{"compound": "trigonal TiSn3S3Se5", "space_group": "#156", "system": "under biaxial strain of +1% in the (0001) plane, other dimensions fixed", "method": "vdW-DF-cx", "remark": "doubtful: the gap is so narrow that the bands may be inverted", "hole eff. mass (directional harmonic avg.) [m_0]": 0.776}